Calculated properties

HISS run on Au3Ba2Si (space group Pmm2), Ag substitutional on Au (next to 2 Si), 1 in every 12 substituted finished: near-Fermi-level density of states (DOS, window half-width ≈ 0.4 eV) = 0.437 states/eV per atom